Calculated properties

When S substituting for Si at the coincidence interface of Pnma NiSi(010) with two sheets of graphene (1 solute per 1.13 nm², 4:21 surface-cell coincidence, twist 12.6°, graphene strain 2.4% and 1%) is calculated with rev-vdW-DF2 (remark: the same calculation in r2SCAN missed its lab check; an idealized interface, with no sites tried inside the graphene), the change in ideal work of separation per segregant atom, Rice-Wang thermodynamic model, segregant on the NiSi fracture surface (negative if embrittling) is -0.22 eV. We ran r2SCAN+rVV10 on rev-vdW-DF2 geometries on an ordered monolayer of the phosphonic acid C18H39O3P (R-PO(OH)2 → RPO3H* + ½ H2, R = octadecyl) on (110) face of bare molybdenum (molecular coverage 4.77 nm⁻², 1 per periodic cell) (remark: not checked against measurements) and found that its average reaction energy per adsorbate (uncoated surface and gas as reference, negative = favourable) is -4.58 eV and its bare-substrate work function is 4.76 eV. When an isolated Ne⁰–Te⁰ atom pair (lowest electronic state found, relative to the separated-atom limit) is calculated with scalar-relativistic ωB97M-V (remark: not checked against measurements), the interaction potential at an internuclear distance of 1.8 Å is 3.430 eV, the interaction potential at an internuclear distance of 2 Å is 2.060 eV, the interaction potential at an internuclear distance of 2.2 Å is 1.222 eV, the interaction potential at an internuclear distance of 2.4 Å is 0.619 eV, the interaction potential at an internuclear distance of 2.6 Å is 0.303 eV and the interaction potential at an internuclear distance of 2.8 Å is 0.140 eV. When germanium-doped InAs (F-43m) with a dopant concentration of 6.6×10²⁰ atoms/cm³ (3.7% of the arsenic replaced) (ordered neutral dopants, r2SCAN+rVV10 lattice parameters of the pristine host, spin-orbit coupling neglected) is calculated with r²SCAN (remark: the same calculation in HSE06 missed its lab check), the ΔE_BM (pristine host, rigid-band model, equal hole density) is 0.431 eV, the optical m* (undoped host, RBA, same hole density p) is 0.478 mₑ and the rigid-band unscreened plasma energy of the pristine host at equal hole density is 1.38 eV.